HfNCl (R-3m) was studied in G0W0 with spin-orbit coupling, where its computed electronic band gap equals 3.51 eV. Measurements on it find a band gap of 3.5 eV (β, indirect, approximate).
CdAs (P21/c) was studied in r²SCAN+rVV10, where its shear elastic modulus equals 23.5 GPa and its Young modulus equals 62.3 GPa.
LaYOs4P4 (Cmmm) was studied in r²SCAN, where its heat of formation equals -0.83 eV per atom.
Within HSE06, Al2 Be1 S4 (Fd-3m) is found to have a computed electronic band gap of 3.16 eV.